| Crystal | Symmetry | Case | Method | Remark | Formation energy [eV] |
|---|---|---|---|---|---|
| Mo1 Re1 S8 W2 | Imm2 | neutral antisite Mo on the W sublattice (Mo$_\text{W}$), 24-atom cell, chemical potentials of the pure elements | MS1 | doubtful: it includes the strain energy of another functional's geometry | -0.3 |
| Ca2ScPd3As4 | P-4m2 | neutral As vacancy (site 2 of 3), 40-atom cell, from the pure elements | HSE06 hybrid DFT | doubtful: it includes the strain energy of another functional's geometry | 0.5 |
| As1 Pt5 Zr1 | P4/mmm | neutral interstitial Pt (Pt$_\text{i}$), 28-atom cell, chemical potentials of the pure elements | r²SCAN+rVV10 | doubtful: it includes the strain energy of another functional's geometry | 2.3 |
| Rb4TlF5 | I4 | neutral F vacancy (6-fold site), 40-atom cell, from the pure elements | DFT (PBEsol) | - | 5.5 |
| B6 Cr1 Ta2 | P6/mmm | neutral vacancy on the Cr sublattice (V$_\text{Cr}$), 36-atom cell, chemical potentials of the pure elements | r2SCAN meta-GGA | doubtful | 0.9 |
| SrPtH4 | Immm | neutral Cu interstitial, 36-atom cell, from the pure elements | DFT (PBEsol) | - | 1.2 |
| Pd8Si2P | P-1 | neutral Si vacancy, 33-atom cell, from the pure elements | r²SCAN+SOC | doubtful: it includes the strain energy of another functional's geometry | 2.7 |
| S1 Sc2 Si1 | Cmcm | neutral vacancy on the Sc sublattice (V$_\text{Sc}$) (7-fold site), 32-atom cell, chemical potentials of the pure elements | DFT (PBEsol) | - | 2.9 |
| Ag2 In1 | P$\bar{6}$m2 | neutral vacancy on the In sublattice (V$_\text{In}$) (site 3 of 3), supercell of 48 atoms, under silver-rich conditions | DFT (PBEsol) | - | 0.6 |
| Al3 As2 Ga1 P2 | Pm | neutral vacancy on the As sublattice (V$_\text{As}$) (next to 4 Al), 32-atom cell, chemical potentials of the pure elements | PBEsol+D3(BJ) | doubtful: it includes the strain energy of another functional's geometry | 4.1 |
| Al1 Co4 Cu7 | Cm | neutral vacancy on the Co sublattice (V$_\text{Co}$) (next to 1 Al, 4 Co and 7 Cu), 36-atom cell, chemical potentials of the pure elements | PET-OMat-S (machine-learned potential) | - | 1.1 |
| Hg1 Pb2 S6 Sn3 | P1 | neutral vacancy on the Sn sublattice (V$_\text{Sn}$) (site 1 of 3), 36-atom cell, chemical potentials of the pure elements | vdW-DF-cx | doubtful: it includes the strain energy of another functional's geometry | 1.3 |
| N3 Na1 | R$\bar{3}$m | neutral interstitial Na (Na$_\text{i}$), supercell of 32 atoms, under nitrogen-rich conditions | r2SCAN meta-GGA | - | 2.2 |
| As1 Mn1 O1 Rh1 | P4/nmm | neutral vacancy on the Mn sublattice (V$_\text{Mn}$), 32-atom cell, chemical potentials of the pure elements | DFT (PBEsol) | - | -0.1 |
| Mo1 S2 Te2 Ti1 | P$\bar{6}$m2 | neutral vacancy on the S sublattice (V$_\text{S}$), 24-atom cell, chemical potentials of the pure elements | r²SCAN+D3(BJ) | - | 1.1 |
| Eu1 Ga4 | I4/mmm | neutral interstitial Ga (Ga$_\text{i}$), supercell of 25 atoms, under gallium-rich conditions | MACE-MPA-0 (machine-learned potential) | - | 2.4 |
| Cu2 Pt9 W1 | P4/mmm | neutral antisite Cu on the Pt sublattice (Cu$_\text{Pt}$) (site 3 of 4), 48-atom cell, chemical potentials of the pure elements | PET-MAD-S 1.6 (machine-learned potential) | - | 0.1 |
| Pd14CuBi | Amm2 | neutral Pd vacancy (site 4 of 7), 32-atom cell, from the pure elements | DFT (PBEsol) | - | 1.5 |
| SrHfCu4Al2 | P-6m2 | neutral Hf-on-Cu antisite (11-fold site), 32-atom cell, from the pure elements | DFT (PBEsol) | - | 1.8 |
| ScZnGa5 | P4/mmm | neutral Zn vacancy, 28-atom cell, from the pure elements | DFT (PBEsol) | - | -0.4 |
| Al4 La2 Ni1 Pt3 | P$\bar{4}$m2 | neutral vacancy on the Pt sublattice (V$_\text{Pt}$) (5-fold site), 30-atom cell, chemical potentials of the pure elements | SCAN+rVV10 | doubtful: it includes the strain energy of another functional's geometry | 4.0 |
| Al5 Ni2 Ti1 | I4/mmm | neutral He interstitial (He$_\text{i}$), 32-atom cell, chemical potentials of the pure elements | r²SCAN+rVV10 | - | 5.2 |
| At2 Mn1 | C2/m | neutral antisite Mn on the At sublattice (Mn$_\text{At}$), supercell of 36 atoms, under manganese-rich conditions | rVV10 | - | 3.5 |
| As3 K2 | Fmmm | neutral vacancy on the K sublattice (V$_\text{K}$) (8-fold site), supercell of 30 atoms, under potassium-rich conditions | r2SCAN meta-GGA | - | 2.0 |